First-principles data

Q: What does hybrid DFT (HSE06) give for a pair made of Si incorporated on the Zr sublattice and the H interstitial in monoclinic zirconium dioxide?
A: The total magnetization for charge state q = +1 is 0 μB and the total magnetization for charge state q = -1 is 0 μB.